{"compound": "monoclinic CaPbHfTiO6", "space_group": "Pm, no. 6", "method": "HSE06", "remark": "doubtful: it includes the strain energy of another functional's geometry", "energy of mixing from CaPbTi2O6 and CaPbHf2O6 in the Pmm2 structure [meV/atom]": 9.859}